1. orthorhombic HZO (HfZrO4) [Cmmm], As interstitial: DD-RSH-CAM (remark: a lower state may be missing; a charge may not be stable; this method missed its lab check on levels) zero phonon line (hole capture at charge -4) 5.76 eV, relaxation energy (hole capture at charge -4) 0.65 eV, mean phonon energy (hole capture at charge -4) 64 meV, lower bound on the Huang Rhys factor (hole capture at charge -4) 10.1, classical barrier to nonradiative capture (hole capture at charge -4) 10.08 eV, emission peak if radiative (hole capture at charge -4) 5.11 eV
2. 4H-silicon carbide [P6_3mc], Mo interstitial: HSE06 (remark: a lower state may be missing; this method missed its lab check on levels) zero phonon line (hole capture at charge 0) 1.88 eV, relaxation energy (hole capture at charge 0) 0.40 eV, mean phonon energy (hole capture at charge 0) 82 meV, lower bound on the Huang Rhys factor (hole capture at charge 0) 4.9, classical barrier to nonradiative capture (hole capture at charge 0) 1.37 eV, emission peak if radiative (hole capture at charge 0) 1.48 eV
3. polar orthorhombic zirconia, Sb replacing Zr: r2SCAN with HSE06 band edges (remark: this method missed its lab check on levels) zero phonon line (hole capture at charge -1) 2.94 eV, relaxation energy (hole capture at charge -1) 0.95 eV, mean phonon energy (hole capture at charge -1) 63 meV, lower bound on the Huang Rhys factor (hole capture at charge -1) 15.1, classical barrier to nonradiative capture (hole capture at charge -1) 1.04 eV, emission width at 300 K (hole capture at charge -1) 0.63 eV